DFT results

- amorphous In-Zn-O with In:Zn = 1:2, O atom (neighbours Zn at 1.96 Å (which has 4 O), Zn at 1.97 Å (4 O), Zn at 2.07 Å (4 O), In at 2.21 Å (6 O)), pristine, quenched model 5, 1 eV broadening, energies calibrated against the measured ZnO peak: r2SCAN with half a core hole (remark: not checked against measurements; a learned potential made the glass) peak cross-section of the O K-edge absorption (1st of 3 peaks) 1.04 Mb, peak cross-section of the O K-edge absorption (2nd of 3 peaks) 1.03 Mb, peak cross-section of the O K-edge absorption (3rd of 3 peaks) 0.41 Mb
- α-cristobalite SiO2(101) with 4.9 single silanols per nm², reaction O-AlEt2* + N2H4 → O-AlEt(NHNH2)* + C2H6 (co-reactant's ligand exchange; following O-H* + AlEt3 → O-AlEt2* + C2H6; the grafted Al is bonded to one O and one OH of the surface), 1.63 nm² cell: rev-vdW-DF2//r2SCAN+rVV10 (remark: not checked against measurements; includes a rearrangement of the surface) adsorption energy before reaction (negative if bound) -1.12 eV
- 2H-AlN, B–Be complex (B_Al–Be_Al), defect charge of -1: DFT-r2SCAN (remark: such values missed their lab check) initial-state N 1s binding-energy shift from the perfect crystal (one atom 3.5 Å from the defect's centre, the lower in value of 2 sorts there) -0.63 eV, initial-state N 1s binding-energy shift from the perfect crystal (one atom 3.5 Å from the defect's centre, the higher in value of 2 sorts there) -0.57 eV
- ZnInGaO4 [R3m], Be on the Ga site (Be_Ga), modeled as ordered, q = +1 defects at 1E20/cm³, no phonon scattering by electrons or holes: HSE06 (partly with r2SCAN force constants) + T-matrix and Boltzmann transport (remark: the same calculation in r2SCAN missed its lab check on dopants that give free carriers; the defect's scattering is probably a little low; the real, disordered material conducts heat much less well) mean phonon-defect scattering rate from the force-constant change alone (0.5 THz) 0.026 ns⁻¹, mean phonon-defect scattering rate from the force-constant change alone (1 THz) 0.47 ns⁻¹, mean phonon-defect scattering rate from the force-constant change alone (1.5 THz) 3.6 ns⁻¹, mean phonon-defect scattering rate from the force-constant change alone (2 THz) 47 ns⁻¹, mean phonon-defect scattering rate from the force-constant change alone (3 THz) 72 ns⁻¹, mean phonon-defect scattering rate from the force-constant change alone (4 THz) 79 ns⁻¹
- Zn monomer on Ru(10-10): transition-state theory on RPBE with PBEsol's prefactor (remark: the same calculation in r2SCAN+rVV10 missed its lab check on barriers; the program warned about an electronic state; the slab's magnetism may be an artefact) rate per path of hopping in the easiest direction (25 °C) 5.1e+08 s⁻¹, rate per path of hopping in the easiest direction (100 °C) 3.1e+09 s⁻¹, rate per path of hopping in the easiest direction (250 °C) 2.5e+10 s⁻¹, rate per path of hopping in the easiest direction (400 °C) 7.7e+10 s⁻¹
- BAs [F-43m], biaxial tension, εxx = εyy, σzz = 0, z ⊥ (111): DFT-PBEsol (remark: not checked against measurements) ideal biaxial strength (first peak of the true stress) 28.0 GPa, engineering biaxial strain at the peak stress 20 %
- F-substituted H/4H-SiC(000-1) (one H atop each outermost C, 12.2 H per nm² replaced), reaction H(surface) + HF(g) → F(surface) + H2(g), lateral cell area of 0.98 nm²: r2SCAN+rVV10 (remark: this method missed its lab check on metals; a rebuilt layer, which a real surface needn't reach; on the hexagonally stacked one of this polytype's two terraces) mean reaction energy (from zero up to this coverage) -0.09 eV, mean reaction energy (from 9.2 per nm² up to this coverage) -1.26 eV
- TiAlN2 [I41/amd], migration of the Ar interstitial, at the energy minimum Ar displaces one N atom and sits on its lattice site: r2SCAN+rVV10 on rescaled r2SCAN geometries (remark: not checked against measurements; the small cell strains the interstitial, raising its energy; the small cell strains the saddle, raising its energy) migration barrier for diffusion in three dimensions (without zero-point energy) 2.55 eV, migration barrier for diffusion in three dimensions (with zero-point energy from r2SCAN) 2.54 eV
- B-Nb2O5 [C2/c], interstitial Ar, in the growth that favours it most, with chemical potentials relative to the elements of 0 eV for Ar: r2SCAN with HSE06 band edges (remark: a lower state may be missing; not checked against measurements) formation energy with Fermi level at valence band top (charge +4) -1.42 eV, formation energy with Fermi level at valence band top (charge +1) 3.29 eV, formation energy with Fermi level at valence band top (charge 0) 4.77 eV, formation energy with Fermi level in mid gap 4.77 eV
- Sn at the coincidence interface of Rh(111) with Ti-terminated TiN(111), one solute atom per 1.00 nm², matched at 16:13 surface cells, rotated by 13.9°, TiN strained by -0.4% and -0.4%: DFT-PBEsol (remark: the same calculation in r2SCAN missed its lab check; an idealized interface, with no sites tried inside the TiN; the conductor would break within itself first) Rice-Wang change in the work of separation per solute atom (negative if embrittling) (solute on the Rh fracture surface) -1.33 eV
- Cl-precovered Ir(111) (7.8 Cl per nm²) with adsorbed H2, simulation cell of 1.03 nm² in the surface plane: optB88-vdW//rev-vdW-DF2 (remark: the search may have missed a lower arrangement of the layer; a rough estimate, and no saddle) energy to press the molecule through the layer, relative to the gas 0.19 eV
- alpha-quartz GeO2, Be interstitial (Be_i), ground-state configuration along the migration path: DFT-r2SCAN (remark: not checked against measurements) relaxation volume (charge +2, Fermi level at the valence band top) -2.2 Å³, relaxation volume (charge +2, Fermi level at the conduction band bottom) 11.1 Å³
- 3rd TS for Sn-O cleavage with HF2⁻(aq) as the etching species and the Sn(OH)3-OSn(OH)3 cluster standing in for SnO2, 4 further explicit waters, etchant at 1 mol/L, a path on which the metal first binds the new group; at this point: Sn-O breaks: B3LYP-D4/C-PCM Sn-O distance (bond to the leaving group) 3.142 Å, magnitude of the imaginary frequency 54 cm-1
- α-Ga2O3 (R-3c) with Ce/(Ce+Ga) = 6.25% (2.6×10²¹ cm⁻³), periodic dopants in charge state q = 0, undoped lattice parameters from r2SCAN: DFT-r2SCAN (remark: not checked against measurements; dopant states pin the Fermi level, so the carrier count is an estimate) change from spin-orbit coupling in the Fermi level's depth in the band (undoped host with as many electrons in rigid bands) 0.000 eV
- a-InGaZnO (In:Ga:Zn = 2:3:1), In atom (bonded to 5 O; 3.50 Å from the defect) at interstitial H (charge -1; as H on metal; nearest metals Ga at 1.9 Å, In at 1.9 Å, Ga at 3.0 Å, Ga at 3.2 Å and Ga at 3.3 Å): HSE06 on r2SCAN geometries (remark: such values missed their lab check, which had only other elements; a learned potential made the glass; usually not the lowest form at this charge) quadrupole coupling C_Q of ¹¹⁵In -71 MHz
- pre-reaction complex of the gas-phase protolysis Mo(OH)3F3 + H2O → Mo(OH)4F2 + HF, S = 0: r2SCAN-D4//ωB97X-D3(BJ) (remark: not checked against measurements) enthalpy at 298 K relative to the separated reactants -49.0 kJ/mol
- Si2N2O [Cmc21], interstitial Be, in the lowest form on its migration path: DFT-PBEsol (remark: a rival form or path lies close; not checked against measurements) lowest principal value of the elastic dipole (positive if it expands the crystal) (charge +2, Fermi level at the valence band top) -10.8 eV, middle principal value of the elastic dipole (positive if it expands the crystal) (charge +2, Fermi level at the valence band top) -2.7 eV, highest principal value of the elastic dipole (positive if it expands the crystal) (charge +2, Fermi level at the valence band top) -0.8 eV
- wurtzite ZnO with 8.33% Na and 8.33% Sc on the cation sublattice, fully relaxed Zn40Na4Sc4O48 supercell, one special quasi-random structure: r2SCAN+rVV10 (remark: not checked against measurements) static permittivity perpendicular to c (at fixed strain) 8.58, static permittivity along c (at fixed strain) 10.21
- reactant complex of the gas-phase addition Mo((CH3)3CN)2(N(CH3)2)2 + N2H4 → Mo((CH3)3CNH)((CH3)3CN)(N(CH3)2)2(NH2NH), S = 0: r2SCAN-D4//ωB97X-D3(BJ) (remark: not checked against measurements) enthalpy at 298 K relative to the separated reactants -24.3 kJ/mol
- m-hafnia, technetium dopant on a hafnium site, charge +1, spin 1, about C1 symmetry, nucleus: O with 1 Tc at 1.99 Å and 2 Hf at 2.09 Å, 1.99 Å from the atom with the most spin: DFT-HSE06 net p spin on the atom (in its PAW sphere) 0.016 electrons
- an adlayer of SiCl on Rh(100), 1.16 nm² cell: rev-vdW-DF2 mean formation energy per adsorbate (0.9 per nm², against SiH4(g), HCl(g) and H2(g)) -3.57 eV, mean formation energy per adsorbate (6.9 per nm², against SiH4(g), HCl(g) and H2(g)) -3.73 eV, mean formation energy per adsorbate (7.7 per nm², against SiH4(g), HCl(g) and H2(g)) -3.57 eV, mean formation energy per adsorbate (8.6 per nm², against SiH4(g), HCl(g) and H2(g)) -3.43 eV, mean formation energy per adsorbate (10.3 per nm², against SiH4(g), HCl(g) and H2(g)) -3.13 eV
- vacant Ge site near the interface between a SiO2 layer and the underlying Si0.5Ge0.5(001) held at the in-plane lattice constant of Si, 3.3 Å into the Si0.5Ge0.5 from interface 2, site bonded to 2 Ge + 2 Si, EF at the Si0.5Ge0.5 VBM, vs. Ge: DFT-r2SCAN (remark: one site in one model; a nearby site is lower; a lower state of another sort isn't counted; includes a wider rearrangement of the stack; its rebonding leaves an atom further out short of a bond; not checked against measurements) formation energy (charge -2) 4.42 eV
- Al3Sc [Pm-3m], B atoms randomly occupying interstitial sites, N_defects/N_sites = 12.0/100: DFT-PBEsol root-mean-square displacement of the atoms from their lattice sites 0.16 Å, largest principal strain against the perfect crystal at equal volume (in any cell, uncertain by up to 2 points) 1.3 %, mean number of Al neighbors of an interstitial 4, mean number of Sc neighbors of an interstitial 2
- reaction MoO2(acac)2* → MoO2(acac)* + acac* on Mo(321) precovered with 5.4 CH3 per nm², 1.67 nm² cell, acac: acetylacetonate: optB88-vdW//rev-vdW-DF2 (remark: the same calculation in rev-vdW-DF2 missed its lab check on clean surfaces' barriers; the barrier may be far too high, as the path may not begin at the reactant's lowest pose; the layer rearranges into a higher form than its reference, and a lower one may exist; the search may have missed a lower arrangement of the layer; DFT didn't follow the whole path) energy of the transition state relative to the gas-phase reactant -3.58 eV